DFT results

We ran DFT-LDA on a substitutional silicon impurity at the antimony site (Si_Sb) (site 1 of 2) in CoMnSb [#225] (1 in every 8 substituted) and found that its electronic density of states near the Fermi level (within about 0.4 eV) is 0.524 states/eV per atom, its spin polarization near E_F is 11.33 %, its M_tot per cell is 28.98 μ_B and its maximum site-projected spin moment is 3.324 μ_B.